First-principles data

aluminum nitride (AlN), (V_{Al} + Be_{Al}) complex, in the lowest form on its migration path by r2SCAN (remark: the pair may not be bound; a rival form or path lies close; an unsure charge correction; not checked against measurements) => relaxation volume in charge state -4 with the Fermi level at the valence band maximum 4.2 Å3, Ω_rel for q = -4 with EF at the conduction-band minimum -22.8 Å3
tungsten (W) [Im3̄m], exchange of a solute Zn atom with a neighboring W vacancy, 2.74 Å jump with fractional vector 0.5, 0.5, 0.5 by r2SCAN (remark: not checked against measurements) => migration energy Em 0.42 eV
HI(ads) on Si-terminated MoSi₂(112), tetragonal phase by optB88-vdW//rev-vdW-DF2 (remark: the same calculation in rev-vdW-DF2 missed its lab check on binding energies; some starts fell apart, so it may be short-lived) => Gibbs adsorption energy within the harmonic approximation at 200 °C and 10 Pa 0.67 eV, Gibbs adsorption energy within the harmonic approximation at 300 °C and 10 Pa 0.88 eV, Gibbs adsorption energy within the harmonic approximation at 400 °C and 10 Pa 1.09 eV
amorphous SiO2 with 4.1 OH per nm², reaction O-H* + MoCl5 → O-MoCl4* + HCl, 1.45 nm² cell by r2SCAN+rVV10 (remark: one patch of a glass that a learned potential made; the slab has a lower form) => Bader charge of the reacting Mo atom at the transition state 2.19 e, Bader charge of the reacting Cl atom at the transition state -0.37 e
water attack on cluster-modeled SiGe (Ge(SiH₃)F₂-SiH₃) with Ge-Si bond rupture in aqueous solution, 3 further explicit waters, in pure water, direct path with no adduct by LC-ωPBE-D3(BJ)/SMD//B3LYP-D4 (remark: this method missed its lab check; ωB97M-V's barriers for Ge and SiGe are far above those from measured etch rates) => effective activation Gibbs energy at 25 °C (maximum rise above the lowest preceding minimum, reactants included) 170.6 kJ/mol, common logarithm of the transition-state theory (TST) rate per bond per second in pure water at 25 °C -17.1
In₂O₃ in the amorphous state, In atom (bonded to 6 O; 3.86 Å from the defect) at an O vacancy (charge +2; the missing O was bonded to 3 In; nearest metals In at 2.1 Å, In at 2.5 Å, In at 3.3 Å, In at 3.4 Å and In at 3.5 Å) by r2SCAN (remark: such values missed their lab check, which had only other elements; a learned potential made the glass; includes a lasting rearrangement of the glass) => ¹¹⁵In quadrupolar coupling constant C_Q 166 MHz, EFG asymmetry parameter η 0.52
amorphous In-Ga-Zn oxide (In:Ga:Zn = 1:1:4), O atom (of a hydroxyl; neighbours Zn at 1.96 Å (which has 4 O), Zn at 2.01 Å (4 O), In at 2.36 Å (5 O); H at 0.980 Å; 0.98 Å from the defect) at interstitial H (charge +1; as a hydroxyl; nearest metals Zn at 2.3 Å, Zn at 2.4 Å, Zn at 2.5 Å, Zn at 2.6 Å and In at 2.7 Å) by r2SCAN ΔSCF (remark: a learned potential made the glass; without the cell's charged background, about 0.2 eV higher per unit of positive charge) => EB(O 1s) − ⟨EB(O 1s, defect-free film)⟩ 1.96 eV
adsorbed layer of OH on Si-terminated Mo₅Si₃(110), 1.01 nm² cell by rev-vdW-DF2 (remark: not checked against measurements) => E_form per adsorbate (mean, 1.0 nm⁻², reference states H₂O(g), H₂(g)) -1.00 eV, E_form per adsorbate (mean, 4.0 nm⁻², reference states H₂O(g), H₂(g)) -0.94 eV, E_form per adsorbate (mean, 6.0 nm⁻², reference states H₂O(g), H₂(g)) -0.92 eV, E_form per adsorbate (mean, 8.0 nm⁻², reference states H₂O(g), H₂(g)) -0.92 eV, E_form per adsorbate (mean, 9.9 nm⁻², reference states H₂O(g), H₂(g)) -0.92 eV, E_form per adsorbate (mean, 11.9 nm⁻², reference states H₂O(g), H₂(g)) -0.89 eV
NiSi [Pmmn], axes a < b < c by PBEsol + Boltzmann transport with electron-phonon scattering (remark: the same calculation in r2SCAN missed its lab check) => a-axis phonon-limited resistivity at 295 K 11.3 uOhm cm, phonon-limited electrical resistivity along b at 295 K 10.9 uOhm cm, c-axis phonon-limited resistivity at 295 K 6.83 uOhm cm, phonon-limited electrical resistivity at 295 K from the direction-averaged conductivity 9.18 uOhm cm, λ_mfp at 295 K, from ρλ/ρe-ph 14.0 nm
nitrogen incorporated in place of oxygen in an amorphous oxide of In, Ga and Zn in the atomic ratio 2:3:1, mean over 4 sites with 2 In + 2 Ga around the defect's anion, Fermi level at the conduction band minimum, against ½N2 and ½O2 by HSE06 (remark: a learned potential made the glass; not checked against measurements, and a related check on crystals missed) => formation energy in charge state -1 3.52 eV
reaction cyclo[CH(SiCl₃)CHCHCHCH]* → (Cp)* + SiCl₃* on Si-terminated NiSi₂(111) by optB88-vdW//rev-vdW-DF2 (remark: the same calculation in rev-vdW-DF2 missed its lab check) => barrier height from the adsorbed reactant to the transition state 1.43 eV, transition-state energy referenced to the vapor-phase reactant -0.14 eV
otherwise H-covered 4H-SiC(11-20), reaction SiH2(g) → SiH2* (addition to dangling bonds; the Si atom bridges the two sites) at two bonded surface atoms (bare Si and bare C), 1.07 nm² cell by RPBE//r2SCAN+rVV10 (remark: not checked against measurements; a structure isn't fully relaxed) => reaction energy ΔE, separated reactants → product -2.68 eV
amorphous SiO₂ (OH/Si = 1/6, modeled as Si₃₆O₇₅H₆), reaction Si-OH + H2 → Si-H + H2O of one molecule with one Si-OH bond, at one 1.62 Å bond picked as typical, with the attacked Si bonded to 4 O, and the leaving O to 1 H and 1 Si at an angle of 124° to the bond, with the molecule beside it, before it reacts by r2SCAN+rVV10 (remark: the glass is a bond-switching model) => separation between the Si under attack and the departing O 1.62 Å, distance from the molecule-derived attacking H to the attacked Si site 4.06 Å, attacking hydrogen–transferred hydrogen separation 0.74 Å, d(O_leaving–H_transferred) 2.36 Å
a-InGaZnO₄ model prepared by cooling at 3 K/ps, metal with a share of the trapped electrons at interstitial H (charge -1; with two electrons trapped on metals) by LAK on r2SCAN geometries (remark: such values missed their lab check, which had only other elements; a learned potential made the glass; some sites may ionize in a larger cell; some sites aren't minima in HSE06; most sites include a lasting rearrangement of the glass; most sites are probably less stable than at charge +1) => average magnitude of C_Q = e²qQ/h for ¹¹⁵In over 28 sites where the species is In 307 MHz, min. absolute ¹¹⁵In QCC (C_Q, 28 In sites) 103 MHz, highest absolute value of C_Q(¹¹⁵In) across 28 sites occupied by indium 505 MHz, 1σ dispersion in the magnitude of C_Q (e²qQ/h) for ¹¹⁵In over 28 indium sites 95 MHz, mean abs(C_Q) of ¹¹⁵In bonded to 3 O (6 sites) 319 MHz, mean abs(C_Q) of ¹¹⁵In bonded to 4 O (16 sites) 329 MHz
clean TiN (100) facet, reaction [C5H7O2]* + Ru(PhEt)(Et-chd) → [C5H7O2]Ru(PhEt)* + Et-chd (Ru(PhEt)(Et-chd) = (1-ethyl-1,4-cyclohexadiene)(ethylbenzene)ruthenium) at a full inhibitor layer of acetylacetone (enol) (bound by Hacac → C5H7O2* + ½ H2; 3.4 per nm²), less one molecule per cell,, 1.78 nm² cell, gas at 10 Pa by transition-state theory on rev-vdW-DF2//r2SCAN+rVV10 (remark: not checked against measurements; a higher saddle may lie on the way; from a constrained structure, not a true saddle; with estimated vibrations) => log10 of the reaction probability per surface collision at 250 °C -23.8
elementary step CH₃NC(CH₃)NCH* → CH₃NC(CH₃)NC* + H* at the Al/Ni-terminated (110) surface of NiAl by RPBE//rev-vdW-DF2 (remark: not checked against measurements) => reaction energy with each species adsorbed separately 0.03 eV